We ran PBEsol on r²SCAN+rVV10 geometries on a polar o-phase (Pca21) ZrO₂ (101) film with 8 layers of metal ions and vacuum on both sides (clean slab at +1.5% equibiaxial strain, polar axis along [001]) (remark: not checked against measurements) and found that its energy of the equally strained crystal that it was cut from relative to the bulk monoclinic (P21/c) phase without strain is 73.5 meV per cation.

We ran HSE06 on r²SCAN+rVV10 geometries on a free-standing (110) slab of tetragonal (P42/nmc) HfO₂ with 6 cation layers (hkl for a 3.6 × 3.6 × 5.2 Å cell, ε_biax = -1.5%, bare) (remark: not checked against measurements) and found that its energy of the equally strained crystal that it was cut from relative to the bulk monoclinic (P21/c) phase without strain is 180.1 meV per cation.

When a free-standing (112) slab of tetragonal (P42/nmc) Hf₀.₅Zr₀.₅O₂ with 8 cation layers (indices for lattice parameters 3.6, 3.6 and 5.2 Å, cation planes alternately Hf and Zr, ε_biaxial = -3%, pristine surfaces) is calculated with LDA on r²SCAN+rVV10 geometries (remark: not checked against measurements), the energy of the equally strained crystal that it was cut from relative to the bulk monoclinic (P21/c) phase without strain is 114.8 meV per cation.